With PET-OMat-S (machine-learned potential), we obtain for Fe3Pt2Pd (P4/mmm) an elastic constant C44 of 172.2 GPa, a Poisson's ratio (Hill average) of 0.101, a longitudinal speed of sound in a polycrystal of 4.586 km/s, a transverse speed of sound in a polycrystal of 3.054 km/s and an elastic Debye temperature of 422.1 K.